First-principles data

According to GGA-PBEsol, delafossite PdCoO2 [R-3m] (-1.5% uniaxial strain along [11-20]) has a volume of 10 Å³ per atom.
According to LAK, tetragonal SnSrTi$_2$O$_6$ [P4/mmm, No. 123] (remark: doubtful) has a hole mass (harmonic mean over directions) of 1.085 m_e.